Computed values

At the r2SCAN ΔSCF on r2SCAN+rVV10 geometries level, a Mo atom (in C6H6Mo; bonded to 6 C, and to O and 3 Mo of the surface) of reacted Mo(C6H6)2 (split into C6H6Mo (on Mo and O) and C6H6 (with no bond to the surface)) on Mo(110), with half a layer of O in threefold hollows (2×1) (coverage 0.89 per nm²) (remark: its lab check passed, but had no case like this; other products may be lower; less sure for a transition metal in a compound) shows a core-level Mo 3d5/2 binding energy (from the Fermi level, calibrated to one measured line) of 227.54 eV, a core-level Mo 3d5/2 binding-energy shift (relative to the substrate's own line) of -0.36 eV, an initial-state part of the Mo 3d5/2 shift (relative to the substrate's own line) of -0.27 eV and a final-state (screening) part of the Mo 3d5/2 shift (relative to the substrate's own line) of -0.09 eV.